First-principles data

(0001)-oriented fluorinated α-Al2O3 with a bridging-F coverage of 15.3 nm⁻², recoil ejection of F from the surface, PKA: outermost F, 2 F-Al bonds to the surface, recoil energy 9.549 eV at polar angle 25° from the outward normal, random unblocked azimuth, 1.37 nm² cell, 0 K, single MD trajectory; r²SCAN molecular dynamics; maximum restoring force on the F atom: 3.84 eV/Å; upward displacement of the F atom at maximum force: 0.65 Å; outgoing angle θ_out measured from the normal as the F gets clear of the surface: 23 °; kinetic energy of the outgoing fluorine atom transverse to the surface normal as it comes free: 0.21 eV; substrate kinetic energy as the fluorine atom escapes from the surface: 0.48 eV; maximum atomic displacement in the slab as the F atom clears the surface: 0.17 Å